Relaxed structures from a DFT study of an adlayer of atomic N on Rh(100)

They can include metastable forms and reference structures, such as a clean host or a free molecule. Learned potentials proposed many of the starting structures, and made any amorphous part.

A slab (N8Rh80), relaxed in rev-vdW-DF2 with the first 48 atoms held:
88
Lattice="10.7803 0 0 0 10.7803 0 0 0 22.5" pbc="T T F"
Rh 0 0 6
Rh 2.695 0 6
Rh 5.39 0 6
Rh 8.085 0 6
Rh 0 2.695 6
Rh 2.695 2.695 6
Rh 5.39 2.695 6
Rh 8.085 2.695 6
Rh 0 5.39 6
Rh 2.695 5.39 6
Rh 5.39 5.39 6
Rh 8.085 5.39 6
Rh 0 8.085 6
Rh 2.695 8.085 6
Rh 5.39 8.085 6
Rh 8.085 8.085 6
Rh 1.347 1.347 7.906
Rh 4.043 1.347 7.906
Rh 6.738 1.347 7.906
Rh 9.433 1.347 7.906
Rh 1.347 4.043 7.906
Rh 4.043 4.043 7.906
Rh 6.738 4.043 7.906
Rh 9.433 4.043 7.906
Rh 1.347 6.738 7.906
Rh 4.043 6.738 7.906
Rh 6.738 6.738 7.906
Rh 9.433 6.738 7.906
Rh 1.347 9.433 7.906
Rh 4.043 9.433 7.906
Rh 6.738 9.433 7.906
Rh 9.433 9.433 7.906
Rh 0 0 9.811
Rh 2.695 0 9.811
Rh 5.39 0 9.811
Rh 8.085 0 9.811
Rh 0 2.695 9.811
Rh 2.695 2.695 9.811
Rh 5.39 2.695 9.811
Rh 8.085 2.695 9.811
Rh 0 5.39 9.811
Rh 2.695 5.39 9.811
Rh 5.39 5.39 9.811
Rh 8.085 5.39 9.811
Rh 0 8.085 9.811
Rh 2.695 8.085 9.811
Rh 5.39 8.085 9.811
Rh 8.085 8.085 9.811
Rh 1.348 1.348 11.687
Rh 4.043 1.348 11.71
Rh 6.738 1.348 11.686
Rh 9.433 1.348 11.709
Rh 1.347 4.043 11.709
Rh 4.042 4.043 11.686
Rh 6.738 4.043 11.71
Rh 9.433 4.043 11.686
Rh 1.348 6.738 11.686
Rh 4.043 6.738 11.709
Rh 6.738 6.738 11.687
Rh 9.433 6.738 11.709
Rh 1.348 9.433 11.709
Rh 4.042 9.433 11.686
Rh 6.738 9.433 11.71
Rh 9.433 9.433 11.686
Rh 0 0 13.702
Rh 2.695 0 13.702
Rh 5.39 0 13.701
Rh 8.085 0 13.701
Rh 0 2.696 13.702
Rh 2.695 2.696 13.702
Rh 5.39 2.696 13.701
Rh 8.085 2.695 13.701
Rh 0 5.39 13.702
Rh 2.695 5.391 13.702
Rh 5.39 5.391 13.702
Rh 8.085 5.391 13.702
Rh 0 8.085 13.702
Rh 2.695 8.085 13.702
Rh 5.39 8.085 13.702
Rh 8.086 8.085 13.702
N 4.042 1.348 14.373
N 9.433 1.348 14.373
N 1.347 4.043 14.375
N 6.738 4.043 14.373
N 4.043 6.738 14.375
N 9.433 6.738 14.375
N 1.347 9.433 14.375
N 6.738 9.433 14.373

A slab (N9Rh80), relaxed in rev-vdW-DF2 with the first 48 atoms held:
89
Lattice="10.7803 0 0 0 10.7803 0 0 0 22.5" pbc="T T F"
Rh 0 0 6
Rh 2.695 0 6
Rh 5.39 0 6
Rh 8.085 0 6
Rh 0 2.695 6
Rh 2.695 2.695 6
Rh 5.39 2.695 6
Rh 8.085 2.695 6
Rh 0 5.39 6
Rh 2.695 5.39 6
Rh 5.39 5.39 6
Rh 8.085 5.39 6
Rh 0 8.085 6
Rh 2.695 8.085 6
Rh 5.39 8.085 6
Rh 8.085 8.085 6
Rh 1.347 1.347 7.906
Rh 4.043 1.347 7.906
Rh 6.738 1.347 7.906
Rh 9.433 1.347 7.906
Rh 1.347 4.043 7.906
Rh 4.043 4.043 7.906
Rh 6.738 4.043 7.906
Rh 9.433 4.043 7.906
Rh 1.347 6.738 7.906
Rh 4.043 6.738 7.906
Rh 6.738 6.738 7.906
Rh 9.433 6.738 7.906
Rh 1.347 9.433 7.906
Rh 4.043 9.433 7.906
Rh 6.738 9.433 7.906
Rh 9.433 9.433 7.906
Rh 0 0 9.811
Rh 2.695 0 9.811
Rh 5.39 0 9.811
Rh 8.085 0 9.811
Rh 0 2.695 9.811
Rh 2.695 2.695 9.811
Rh 5.39 2.695 9.811
Rh 8.085 2.695 9.811
Rh 0 5.39 9.811
Rh 2.695 5.39 9.811
Rh 5.39 5.39 9.811
Rh 8.085 5.39 9.811
Rh 0 8.085 9.811
Rh 2.695 8.085 9.811
Rh 5.39 8.085 9.811
Rh 8.085 8.085 9.811
Rh 1.335 1.327 11.72
Rh 4.031 1.337 11.713
Rh 6.735 1.346 11.691
Rh 9.428 1.361 11.725
Rh 4.057 4.039 11.676
Rh 6.735 4.045 11.695
Rh 9.414 4.06 11.683
Rh 4.06 6.739 11.697
Rh 6.755 6.744 11.693
Rh 9.43 6.728 11.7
Rh 1.355 6.764 11.699
Rh 1.423 9.422 11.72
Rh 4.052 9.429 11.697
Rh 6.726 9.438 11.71
Rh 9.36 9.407 11.705
Rh 1.343 4.055 11.765
N 10.755 9.393 12.962
Rh 5.349 0.019 13.714
Rh 2.716 2.616 13.683
Rh 5.383 2.703 13.724
Rh 8.048 2.68 13.714
Rh 10.694 2.785 13.709
Rh 2.777 5.44 13.683
Rh 5.427 5.401 13.711
Rh 8.09 5.367 13.745
Rh 10.754 5.607 13.693
Rh 5.463 8.09 13.709
Rh 8.025 10.778 13.748
Rh 8.18 8.049 13.751
Rh 2.785 8.056 13.787
Rh 2.643 10.726 13.823
N 1.354 4.098 13.91
Rh 10.709 0.221 13.968
N 4.059 1.349 14.427
N 6.716 4.045 14.395
N 4.147 6.722 14.45
Rh 0.15 8.203 14.402
N 6.725 9.448 14.396
N 9.313 1.459 14.53
N 9.361 6.705 14.516
N 1.796 9.297 14.801

A slab (N9Rh80), relaxed in rev-vdW-DF2 with the first 48 atoms held:
89
Lattice="10.7803 0 0 0 10.7803 0 0 0 22.5" pbc="T T F"
Rh 0 0 6
Rh 2.695 0 6
Rh 5.39 0 6
Rh 8.085 0 6
Rh 0 2.695 6
Rh 2.695 2.695 6
Rh 5.39 2.695 6
Rh 8.085 2.695 6
Rh 0 5.39 6
Rh 2.695 5.39 6
Rh 5.39 5.39 6
Rh 8.085 5.39 6
Rh 0 8.085 6
Rh 2.695 8.085 6
Rh 5.39 8.085 6
Rh 8.085 8.085 6
Rh 1.347 1.347 7.906
Rh 4.043 1.347 7.906
Rh 6.738 1.347 7.906
Rh 9.433 1.347 7.906
Rh 1.347 4.043 7.906
Rh 4.043 4.043 7.906
Rh 6.738 4.043 7.906
Rh 9.433 4.043 7.906
Rh 1.347 6.738 7.906
Rh 4.043 6.738 7.906
Rh 6.738 6.738 7.906
Rh 9.433 6.738 7.906
Rh 1.347 9.433 7.906
Rh 4.043 9.433 7.906
Rh 6.738 9.433 7.906
Rh 9.433 9.433 7.906
Rh 0 0 9.811
Rh 2.695 0 9.811
Rh 5.39 0 9.811
Rh 8.085 0 9.811
Rh 0 2.695 9.811
Rh 2.695 2.695 9.811
Rh 5.39 2.695 9.811
Rh 8.085 2.695 9.811
Rh 0 5.39 9.811
Rh 2.695 5.39 9.811
Rh 5.39 5.39 9.811
Rh 8.085 5.39 9.811
Rh 0 8.085 9.811
Rh 2.695 8.085 9.811
Rh 5.39 8.085 9.811
Rh 8.085 8.085 9.811
Rh 6.732 1.312 11.722
Rh 1.312 1.354 11.722
Rh 4.014 1.353 11.689
Rh 9.405 1.382 11.704
Rh 4.043 4.043 11.684
Rh 6.732 4.014 11.689
Rh 9.433 4.043 11.681
Rh 1.353 4.071 11.689
Rh 4.071 6.732 11.689
Rh 6.773 6.732 11.722
Rh 9.46 6.703 11.704
Rh 1.354 6.772 11.722
Rh 4.043 9.433 11.681
Rh 6.703 9.405 11.704
Rh 9.433 9.433 11.667
Rh 1.382 9.46 11.704
N 9.431 9.432 13.598
Rh 5.187 0.029 13.73
Rh 2.679 2.709 13.712
Rh 5.375 2.679 13.711
Rh 0.029 2.898 13.73
Rh 8.056 5.187 13.73
Rh 2.71 5.405 13.711
Rh 5.406 5.375 13.711
Rh 2.898 8.056 13.729
Rh 8.09 2.516 13.765
Rh 10.776 5.569 13.765
Rh 5.569 8.09 13.765
Rh 2.515 10.775 13.765
Rh 10.553 0.263 13.85
Rh 8.312 7.822 13.853
Rh 0.263 8.312 13.851
Rh 7.821 10.553 13.853
N 3.949 1.402 14.417
N 6.683 3.949 14.417
N 1.402 4.136 14.417
N 4.136 6.683 14.417
N 9.594 1.735 14.624
N 9.271 6.349 14.626
N 1.735 9.271 14.624
N 6.349 9.594 14.626

A slab (N9Rh80), relaxed in rev-vdW-DF2 with the first 48 atoms held:
89
Lattice="10.7803 0 0 0 10.7803 0 0 0 22.5" pbc="T T F"
Rh 0 0 6
Rh 2.695 0 6
Rh 5.39 0 6
Rh 8.085 0 6
Rh 0 2.695 6
Rh 2.695 2.695 6
Rh 5.39 2.695 6
Rh 8.085 2.695 6
Rh 0 5.39 6
Rh 2.695 5.39 6
Rh 5.39 5.39 6
Rh 8.085 5.39 6
Rh 0 8.085 6
Rh 2.695 8.085 6
Rh 5.39 8.085 6
Rh 8.085 8.085 6
Rh 1.347 1.347 7.906
Rh 4.043 1.347 7.906
Rh 6.738 1.347 7.906
Rh 9.433 1.347 7.906
Rh 1.347 4.043 7.906
Rh 4.043 4.043 7.906
Rh 6.738 4.043 7.906
Rh 9.433 4.043 7.906
Rh 1.347 6.738 7.906
Rh 4.043 6.738 7.906
Rh 6.738 6.738 7.906
Rh 9.433 6.738 7.906
Rh 1.347 9.433 7.906
Rh 4.043 9.433 7.906
Rh 6.738 9.433 7.906
Rh 9.433 9.433 7.906
Rh 0 0 9.811
Rh 2.695 0 9.811
Rh 5.39 0 9.811
Rh 8.085 0 9.811
Rh 0 2.695 9.811
Rh 2.695 2.695 9.811
Rh 5.39 2.695 9.811
Rh 8.085 2.695 9.811
Rh 0 5.39 9.811
Rh 2.695 5.39 9.811
Rh 5.39 5.39 9.811
Rh 8.085 5.39 9.811
Rh 0 8.085 9.811
Rh 2.695 8.085 9.811
Rh 5.39 8.085 9.811
Rh 8.085 8.085 9.811
Rh 4.043 1.345 11.681
Rh 1.356 1.353 11.708
Rh 6.729 1.352 11.708
Rh 9.433 1.371 11.661
Rh 1.342 4.035 11.698
Rh 4.042 4.04 11.703
Rh 6.743 4.035 11.698
Rh 9.433 4.053 11.711
Rh 1.354 6.733 11.698
Rh 4.043 6.732 11.686
Rh 6.732 6.733 11.698
Rh 9.433 6.726 11.673
Rh 1.363 9.443 11.686
Rh 4.043 9.427 11.699
Rh 6.723 9.443 11.686
Rh 9.433 9.438 11.769
Rh 2.686 2.694 13.708
Rh 5.396 2.695 13.708
Rh 0.022 5.388 13.72
Rh 2.698 5.381 13.712
Rh 5.388 5.381 13.713
Rh 8.064 5.386 13.72
Rh 0.082 8.036 13.663
Rh 8.004 8.035 13.663
Rh 2.714 8.066 13.72
Rh 5.373 8.066 13.72
Rh 2.711 10.763 13.72
Rh 5.376 10.763 13.72
Rh 0.02 0.111 13.757
Rh 8.067 0.108 13.757
Rh 8.106 2.708 13.793
Rh 10.754 2.711 13.792
N 9.433 9.335 13.879
N 4.042 4.054 14.39
N 1.409 6.714 14.44
N 6.678 6.714 14.44
N 4.044 9.398 14.4
N 1.528 1.33 14.47
N 6.558 1.333 14.47
N 9.434 4.235 14.455
N 9.432 1.418 14.616

A slab (N9Rh80), relaxed in rev-vdW-DF2 with the first 48 atoms held:
89
Lattice="10.7803 0 0 0 10.7803 0 0 0 22.5" pbc="T T F"
Rh 0 0 6
Rh 2.695 0 6
Rh 5.39 0 6
Rh 8.085 0 6
Rh 0 2.695 6
Rh 2.695 2.695 6
Rh 5.39 2.695 6
Rh 8.085 2.695 6
Rh 0 5.39 6
Rh 2.695 5.39 6
Rh 5.39 5.39 6
Rh 8.085 5.39 6
Rh 0 8.085 6
Rh 2.695 8.085 6
Rh 5.39 8.085 6
Rh 8.085 8.085 6
Rh 1.347 1.347 7.906
Rh 4.043 1.347 7.906
Rh 6.738 1.347 7.906
Rh 9.433 1.347 7.906
Rh 1.347 4.043 7.906
Rh 4.043 4.043 7.906
Rh 6.738 4.043 7.906
Rh 9.433 4.043 7.906
Rh 1.347 6.738 7.906
Rh 4.043 6.738 7.906
Rh 6.738 6.738 7.906
Rh 9.433 6.738 7.906
Rh 1.347 9.433 7.906
Rh 4.043 9.433 7.906
Rh 6.738 9.433 7.906
Rh 9.433 9.433 7.906
Rh 0 0 9.811
Rh 2.695 0 9.811
Rh 5.39 0 9.811
Rh 8.085 0 9.811
Rh 0 2.695 9.811
Rh 2.695 2.695 9.811
Rh 5.39 2.695 9.811
Rh 8.085 2.695 9.811
Rh 0 5.39 9.811
Rh 2.695 5.39 9.811
Rh 5.39 5.39 9.811
Rh 8.085 5.39 9.811
Rh 0 8.085 9.811
Rh 2.695 8.085 9.811
Rh 5.39 8.085 9.811
Rh 8.085 8.085 9.811
Rh 1.336 1.348 11.707
Rh 4.043 1.348 11.655
Rh 6.749 1.348 11.707
Rh 9.433 1.348 11.681
Rh 1.332 4.032 11.688
Rh 6.753 4.032 11.688
Rh 9.433 4.044 11.7
Rh 1.337 6.737 11.698
Rh 4.043 6.737 11.667
Rh 6.748 6.737 11.698
Rh 9.433 6.737 11.686
Rh 1.332 9.443 11.687
Rh 6.753 9.443 11.687
Rh 9.433 9.432 11.701
Rh 4.043 4.047 11.767
Rh 4.043 9.427 11.766
Rh 8.098 2.698 13.721
Rh 10.767 2.698 13.721
Rh 2.603 5.435 13.679
Rh 5.483 5.435 13.678
Rh 8.106 5.395 13.723
Rh 10.76 5.396 13.723
Rh 2.603 8.04 13.678
Rh 5.483 8.04 13.679
Rh 8.107 8.078 13.723
Rh 10.759 8.079 13.723
Rh 8.099 10.775 13.721
Rh 10.767 10.775 13.721
Rh 2.67 0.067 13.772
Rh 5.416 0.067 13.771
Rh 2.67 2.628 13.773
Rh 5.415 2.628 13.775
N 4.043 4.16 13.883
N 4.043 9.315 13.881
N 9.433 4.058 14.406
N 9.433 9.414 14.408
N 1.163 1.346 14.493
N 6.923 1.346 14.493
N 1.253 6.737 14.482
N 6.832 6.737 14.482
N 4.043 1.349 14.618

A slab (N10Rh80), relaxed in rev-vdW-DF2 with the first 48 atoms held:
90
Lattice="10.7803 0 0 0 10.7803 0 0 0 22.5" pbc="T T F"
Rh 0 0 6
Rh 2.695 0 6
Rh 5.39 0 6
Rh 8.085 0 6
Rh 0 2.695 6
Rh 2.695 2.695 6
Rh 5.39 2.695 6
Rh 8.085 2.695 6
Rh 0 5.39 6
Rh 2.695 5.39 6
Rh 5.39 5.39 6
Rh 8.085 5.39 6
Rh 0 8.085 6
Rh 2.695 8.085 6
Rh 5.39 8.085 6
Rh 8.085 8.085 6
Rh 1.347 1.347 7.906
Rh 4.043 1.347 7.906
Rh 6.738 1.347 7.906
Rh 9.433 1.347 7.906
Rh 1.347 4.043 7.906
Rh 4.043 4.043 7.906
Rh 6.738 4.043 7.906
Rh 9.433 4.043 7.906
Rh 1.347 6.738 7.906
Rh 4.043 6.738 7.906
Rh 6.738 6.738 7.906
Rh 9.433 6.738 7.906
Rh 1.347 9.433 7.906
Rh 4.043 9.433 7.906
Rh 6.738 9.433 7.906
Rh 9.433 9.433 7.906
Rh 0 0 9.811
Rh 2.695 0 9.811
Rh 5.39 0 9.811
Rh 8.085 0 9.811
Rh 0 2.695 9.811
Rh 2.695 2.695 9.811
Rh 5.39 2.695 9.811
Rh 8.085 2.695 9.811
Rh 0 5.39 9.811
Rh 2.695 5.39 9.811
Rh 5.39 5.39 9.811
Rh 8.085 5.39 9.811
Rh 0 8.085 9.811
Rh 2.695 8.085 9.811
Rh 5.39 8.085 9.811
Rh 8.085 8.085 9.811
Rh 4.038 1.331 11.713
Rh 6.74 1.305 11.702
Rh 1.352 1.375 11.694
Rh 9.439 1.382 11.675
Rh 1.354 4.034 11.685
Rh 4.029 4.026 11.676
Rh 6.738 4.03 11.742
Rh 9.453 4.02 11.679
Rh 1.353 6.719 11.682
Rh 4.04 6.747 11.687
Rh 9.419 6.705 11.676
Rh 6.737 6.769 11.691
Rh 4.028 9.472 11.733
Rh 9.411 9.494 11.748
Rh 1.359 9.432 11.762
Rh 6.731 9.426 11.763
N 10.763 9.749 13.206
Rh 5.334 5.434 13.643
Rh 5.363 2.584 13.707
Rh 0.018 5.298 13.709
Rh 2.685 5.374 13.704
Rh 8.157 5.442 13.658
Rh 10.743 7.884 13.687
Rh 2.679 8.046 13.718
Rh 5.365 8.076 13.72
Rh 8.083 8.071 13.685
Rh 0.02 2.641 13.789
Rh 8.108 2.609 13.752
Rh 2.66 2.659 13.761
N 6.738 4.027 13.851
Rh 6.736 0.088 14.035
Rh 1.329 0.184 14.02
Rh 9.4 0.223 14.113
Rh 4.026 0.081 14.192
N 1.361 4.051 14.402
N 4.012 6.677 14.409
N 9.506 6.601 14.491
N 2.523 9.683 14.635
N 8.137 9.679 14.629
N 5.435 9.654 14.702
N 4.02 1.873 14.826
N 9.455 1.948 14.924

A slab (N10Rh80), relaxed in rev-vdW-DF2 with the first 48 atoms held:
90
Lattice="10.7803 0 0 0 10.7803 0 0 0 22.5" pbc="T T F"
Rh 0 0 6
Rh 2.695 0 6
Rh 5.39 0 6
Rh 8.085 0 6
Rh 0 2.695 6
Rh 2.695 2.695 6
Rh 5.39 2.695 6
Rh 8.085 2.695 6
Rh 0 5.39 6
Rh 2.695 5.39 6
Rh 5.39 5.39 6
Rh 8.085 5.39 6
Rh 0 8.085 6
Rh 2.695 8.085 6
Rh 5.39 8.085 6
Rh 8.085 8.085 6
Rh 1.347 1.347 7.906
Rh 4.043 1.347 7.906
Rh 6.738 1.347 7.906
Rh 9.433 1.347 7.906
Rh 1.347 4.043 7.906
Rh 4.043 4.043 7.906
Rh 6.738 4.043 7.906
Rh 9.433 4.043 7.906
Rh 1.347 6.738 7.906
Rh 4.043 6.738 7.906
Rh 6.738 6.738 7.906
Rh 9.433 6.738 7.906
Rh 1.347 9.433 7.906
Rh 4.043 9.433 7.906
Rh 6.738 9.433 7.906
Rh 9.433 9.433 7.906
Rh 0 0 9.811
Rh 2.695 0 9.811
Rh 5.39 0 9.811
Rh 8.085 0 9.811
Rh 0 2.695 9.811
Rh 2.695 2.695 9.811
Rh 5.39 2.695 9.811
Rh 8.085 2.695 9.811
Rh 0 5.39 9.811
Rh 2.695 5.39 9.811
Rh 5.39 5.39 9.811
Rh 8.085 5.39 9.811
Rh 0 8.085 9.811
Rh 2.695 8.085 9.811
Rh 5.39 8.085 9.811
Rh 8.085 8.085 9.811
Rh 1.333 1.297 11.709
Rh 4.054 1.334 11.663
Rh 6.768 1.348 11.727
Rh 9.421 1.36 11.722
Rh 1.364 4.019 11.732
Rh 6.75 4.032 11.67
Rh 4.085 4.056 11.7
Rh 9.393 4.066 11.705
Rh 4.007 6.733 11.693
Rh 9.438 6.726 11.66
Rh 1.314 6.776 11.709
Rh 6.736 6.78 11.723
Rh 1.371 9.421 11.667
Rh 4.055 9.413 11.737
Rh 9.411 9.443 11.683
Rh 6.717 9.466 11.662
N 9.23 9.573 13.594
Rh 2.779 2.603 13.654
Rh 5.407 2.635 13.731
Rh 10.715 2.556 13.732
Rh 0.003 5.357 13.691
Rh 2.816 5.453 13.707
N 6.582 7.077 13.652
Rh 2.825 10.746 13.745
N 1.387 3.974 13.799
Rh 5.539 5.323 13.753
Rh 0.114 10.611 13.782
Rh 5.489 10.754 13.805
Rh 8.022 3.219 13.918
Rh 4.833 7.983 13.917
Rh 2.136 8.166 13.921
Rh 8.193 5.968 13.981
Rh 10.221 7.943 13.973
Rh 8.238 0.556 14.17
Rh 7.489 8.762 14.169
N 4.098 1.315 14.441
N 6.418 3.916 14.678
N 3.411 6.981 14.668
N 1.541 9.789 14.738
N 9.239 2.062 14.809
N 9.786 6.36 14.929
N 6.807 10.332 15.05

A slab (N10Rh80), relaxed in rev-vdW-DF2 with the first 48 atoms held:
90
Lattice="10.7803 0 0 0 10.7803 0 0 0 22.5" pbc="T T F"
Rh 0 0 6
Rh 2.695 0 6
Rh 5.39 0 6
Rh 8.085 0 6
Rh 0 2.695 6
Rh 2.695 2.695 6
Rh 5.39 2.695 6
Rh 8.085 2.695 6
Rh 0 5.39 6
Rh 2.695 5.39 6
Rh 5.39 5.39 6
Rh 8.085 5.39 6
Rh 0 8.085 6
Rh 2.695 8.085 6
Rh 5.39 8.085 6
Rh 8.085 8.085 6
Rh 1.347 1.347 7.906
Rh 4.043 1.347 7.906
Rh 6.738 1.347 7.906
Rh 9.433 1.347 7.906
Rh 1.347 4.043 7.906
Rh 4.043 4.043 7.906
Rh 6.738 4.043 7.906
Rh 9.433 4.043 7.906
Rh 1.347 6.738 7.906
Rh 4.043 6.738 7.906
Rh 6.738 6.738 7.906
Rh 9.433 6.738 7.906
Rh 1.347 9.433 7.906
Rh 4.043 9.433 7.906
Rh 6.738 9.433 7.906
Rh 9.433 9.433 7.906
Rh 0 0 9.811
Rh 2.695 0 9.811
Rh 5.39 0 9.811
Rh 8.085 0 9.811
Rh 0 2.695 9.811
Rh 2.695 2.695 9.811
Rh 5.39 2.695 9.811
Rh 8.085 2.695 9.811
Rh 0 5.39 9.811
Rh 2.695 5.39 9.811
Rh 5.39 5.39 9.811
Rh 8.085 5.39 9.811
Rh 0 8.085 9.811
Rh 2.695 8.085 9.811
Rh 5.39 8.085 9.811
Rh 8.085 8.085 9.811
Rh 1.337 1.281 11.714
Rh 4.057 1.328 11.683
Rh 6.761 1.33 11.704
Rh 9.431 1.335 11.711
Rh 1.356 4.011 11.743
Rh 9.439 4.047 11.661
Rh 4.052 4.065 11.685
Rh 6.731 4.094 11.712
Rh 4.022 6.748 11.698
Rh 9.431 6.722 11.67
Rh 1.323 6.768 11.712
Rh 6.746 6.831 11.716
Rh 1.377 9.405 11.677
Rh 4.047 9.416 11.726
Rh 9.396 9.408 11.681
Rh 6.705 9.453 11.686
Rh 5.378 2.662 13.642
N 9.115 9.399 13.583
Rh 10.754 2.464 13.747
Rh 2.758 2.588 13.663
Rh 8.138 2.836 13.685
N 6.704 4.149 13.747
Rh 10.733 5.306 13.727
Rh 2.744 5.453 13.7
Rh 0.021 10.508 13.738
N 1.378 3.962 13.811
Rh 5.406 5.607 13.769
Rh 8.113 5.621 13.775
Rh 2.811 10.727 13.769
Rh 5.473 10.772 13.853
Rh 4.468 8.116 14.008
Rh 8.198 0.306 14.116
Rh 9.918 7.756 14.123
Rh 1.732 8.186 14.062
Rh 7.192 8.455 14.145
N 4.102 1.346 14.451
N 3.039 7.034 14.69
N 5.959 7.147 14.728
N 9.288 1.796 14.778
N 1.466 9.914 14.804
N 9.524 6.102 14.956
N 6.786 10.139 15.026

A slab (N10Rh80), relaxed in rev-vdW-DF2 with the first 48 atoms held:
90
Lattice="10.7803 0 0 0 10.7803 0 0 0 22.5" pbc="T T F"
Rh 0 0 6
Rh 2.695 0 6
Rh 5.39 0 6
Rh 8.085 0 6
Rh 0 2.695 6
Rh 2.695 2.695 6
Rh 5.39 2.695 6
Rh 8.085 2.695 6
Rh 0 5.39 6
Rh 2.695 5.39 6
Rh 5.39 5.39 6
Rh 8.085 5.39 6
Rh 0 8.085 6
Rh 2.695 8.085 6
Rh 5.39 8.085 6
Rh 8.085 8.085 6
Rh 1.347 1.347 7.906
Rh 4.043 1.347 7.906
Rh 6.738 1.347 7.906
Rh 9.433 1.347 7.906
Rh 1.347 4.043 7.906
Rh 4.043 4.043 7.906
Rh 6.738 4.043 7.906
Rh 9.433 4.043 7.906
Rh 1.347 6.738 7.906
Rh 4.043 6.738 7.906
Rh 6.738 6.738 7.906
Rh 9.433 6.738 7.906
Rh 1.347 9.433 7.906
Rh 4.043 9.433 7.906
Rh 6.738 9.433 7.906
Rh 9.433 9.433 7.906
Rh 0 0 9.811
Rh 2.695 0 9.811
Rh 5.39 0 9.811
Rh 8.085 0 9.811
Rh 0 2.695 9.811
Rh 2.695 2.695 9.811
Rh 5.39 2.695 9.811
Rh 8.085 2.695 9.811
Rh 0 5.39 9.811
Rh 2.695 5.39 9.811
Rh 5.39 5.39 9.811
Rh 8.085 5.39 9.811
Rh 0 8.085 9.811
Rh 2.695 8.085 9.811
Rh 5.39 8.085 9.811
Rh 8.085 8.085 9.811
Rh 9.434 4.047 11.64
Rh 1.349 1.281 11.719
Rh 4.07 1.343 11.68
Rh 6.781 1.335 11.712
Rh 9.439 1.341 11.735
Rh 1.353 4.009 11.744
Rh 4.041 4.063 11.676
Rh 6.747 4.073 11.719
Rh 3.982 6.75 11.695
Rh 9.42 6.707 11.671
Rh 1.287 6.777 11.723
Rh 6.733 6.818 11.723
Rh 1.381 9.411 11.664
Rh 4.055 9.432 11.732
Rh 9.413 9.426 11.7
Rh 6.72 9.477 11.67
N 6.469 7.122 13.635
N 9.235 9.495 13.618
Rh 2.8 2.616 13.675
Rh 5.42 2.671 13.652
Rh 8.223 2.96 13.736
Rh 10.682 5.265 13.696
Rh 2.703 5.488 13.696
Rh 5.307 5.462 13.717
Rh 5.536 0.016 13.842
Rh 0.025 2.459 13.776
N 1.371 3.957 13.82
N 6.723 4.143 13.798
Rh 0.138 10.53 13.778
Rh 2.874 10.76 13.782
Rh 4.749 8.076 13.929
Rh 8.03 5.851 14.009
Rh 10.129 7.825 14.026
Rh 2.031 8.202 13.982
Rh 8.292 0.427 14.245
Rh 7.452 8.707 14.197
N 4.141 1.357 14.465
N 3.337 7.017 14.654
N 1.577 9.858 14.81
N 9.348 1.925 14.877
N 9.645 6.233 14.928
N 6.807 10.285 15.101

A slab (N12Rh80), relaxed in rev-vdW-DF2 with the first 48 atoms held:
92
Lattice="10.7803 0 0 0 10.7803 0 0 0 22.5" pbc="T T F"
Rh 0 0 6
Rh 2.695 0 6
Rh 5.39 0 6
Rh 8.085 0 6
Rh 0 2.695 6
Rh 2.695 2.695 6
Rh 5.39 2.695 6
Rh 8.085 2.695 6
Rh 0 5.39 6
Rh 2.695 5.39 6
Rh 5.39 5.39 6
Rh 8.085 5.39 6
Rh 0 8.085 6
Rh 2.695 8.085 6
Rh 5.39 8.085 6
Rh 8.085 8.085 6
Rh 1.347 1.347 7.906
Rh 4.043 1.347 7.906
Rh 6.738 1.347 7.906
Rh 9.433 1.347 7.906
Rh 1.347 4.043 7.906
Rh 4.043 4.043 7.906
Rh 6.738 4.043 7.906
Rh 9.433 4.043 7.906
Rh 1.347 6.738 7.906
Rh 4.043 6.738 7.906
Rh 6.738 6.738 7.906
Rh 9.433 6.738 7.906
Rh 1.347 9.433 7.906
Rh 4.043 9.433 7.906
Rh 6.738 9.433 7.906
Rh 9.433 9.433 7.906
Rh 0 0 9.811
Rh 2.695 0 9.811
Rh 5.39 0 9.811
Rh 8.085 0 9.811
Rh 0 2.695 9.811
Rh 2.695 2.695 9.811
Rh 5.39 2.695 9.811
Rh 8.085 2.695 9.811
Rh 0 5.39 9.811
Rh 2.695 5.39 9.811
Rh 5.39 5.39 9.811
Rh 8.085 5.39 9.811
Rh 0 8.085 9.811
Rh 2.695 8.085 9.811
Rh 5.39 8.085 9.811
Rh 8.085 8.085 9.811
Rh 4.043 4.043 11.577
Rh 9.433 4.043 11.577
Rh 1.347 9.432 11.577
Rh 6.738 9.433 11.577
Rh 1.399 1.315 11.727
Rh 6.789 1.315 11.727
Rh 4.094 1.38 11.728
Rh 9.484 1.379 11.728
Rh 3.991 6.705 11.726
Rh 9.381 6.706 11.728
Rh 1.296 6.77 11.728
Rh 6.686 6.77 11.727
Rh 1.348 4.042 11.771
Rh 6.738 4.043 11.771
Rh 4.043 9.433 11.771
Rh 9.433 9.433 11.771
Rh 3.027 3.01 13.705
Rh 8.417 3.008 13.704
Rh 5.061 5.077 13.704
Rh 10.451 5.078 13.703
Rh 2.365 8.4 13.705
Rh 7.756 8.399 13.704
Rh 0.331 10.468 13.703
Rh 5.722 10.467 13.704
N 1.348 4.043 13.808
N 6.739 4.042 13.808
N 4.043 9.435 13.81
N 9.434 9.434 13.806
Rh 3.036 0.413 14.107
Rh 8.426 0.41 14.107
Rh 0.342 2.285 14.106
Rh 5.732 2.285 14.106
Rh 2.356 5.801 14.104
Rh 7.747 5.8 14.102
Rh 5.051 7.676 14.1
Rh 10.441 7.676 14.105
N 1.329 0.738 14.88
N 6.719 0.737 14.881
N 4.024 1.959 14.88
N 9.415 1.958 14.88
N 4.063 6.131 14.878
N 9.453 6.13 14.878
N 1.367 7.346 14.879
N 6.758 7.345 14.876
